compound  space group  functional  RMS Fermi speed [×10⁶ m/s]  logarithmic average phonon frequency ω_log [meV]  Allen–Dynes root-mean-square phonon frequency ω2 [meV]  electron-phonon coupling constant λ times mean square phonon energy [meV²]  phonon energy ħω where cumulative λ(ω) reaches λ/2 [meV]  highest phonon energy ħω_max [meV]
SrAu2Al2  P4/nmm  PBEsol+SOC  0.59  8.8  16  130  7.6  36
Zr₂GaC  R3̄m, #166  r2SCAN  0.62  16  29  300  17  72
LaYPd₄Sn₂  P6̄m2, #187  PBEsol+SOC  0.56  10  12  58  10  24
ThNi2H2  P6/mmm  PBEsol+SOC  0.49  17  51  1200  12  130
SrAg₄In₈  I4/mmm, #139  r2SCAN  0.89  7.1  9.0  44  7.0  21
SrNiGe₃  I4mm, #107  r2SCAN  0.70  16  18  130  16  30
ullmannite-type PdSbS  P2₁3, #198  PBEsol+SOC  0.32  18  23  200  20  35
Mo₂Zn₉Ga₃  P3̄m1, #164  r2SCAN  0.66  16  19  140  17  37